Calculated properties

Within DD-PBE0 on HSE06 geometries, a defect pair of Y on the Hf site and Sr on the Hf site (Y_{Hf}–Sr_{Hf}) in HfO2 (space group Pca21, #29) (charge 0, spin 1/2, about C1 symmetry, nucleus: O with 3 Hf at 2.06 to 2.22 Å and 1 O at 2.33 Å, 2.33 Å from the atom with the most spin) (remark: a lower, rearranged state exists; the electron may be partly the host's own) is found to have an isotropic ¹⁷O hyperfine coupling a of -39.7 MHz, an axial ¹⁷O hyperfine coupling b (A∥ = a + 2b) of -39.2 MHz, a quadrupole coupling eQVzz/h of ¹⁷O of -3.43 MHz and a net spin on the atom (in its Voronoi cell) of 0.236 electrons.